1. neutral Na atom interacting with a neutral Xe atom in vacuum, lowest state found, E(AB) − E(A) − E(B): scalar-relativistic r2SCAN (remark: not checked against measurements) potential energy of interaction with the atoms 0.6 Å apart 675.9 eV, potential energy of interaction with the atoms 0.7 Å apart 422.8 eV, potential energy of interaction with the atoms 0.8 Å apart 263.7 eV, potential energy of interaction with the atoms 0.9 Å apart 166.0 eV, potential energy of interaction with the atoms 1 Å apart 107.8 eV, potential energy of interaction with the atoms 1.1 Å apart 72.84 eV
2. neutral Tc atom interacting with a neutral Sb atom in vacuum, lowest state found, E(AB) − E(A) − E(B): scalar-relativistic MP2 (remark: not checked against measurements) potential energy of interaction with the atoms 2.2 Å apart -1.791 eV, potential energy of interaction with the atoms 2.4 Å apart -1.396 eV